Q: What does r2SCAN give for L21 InPd2Zr?
A: The bulk modulus is 152 GPa.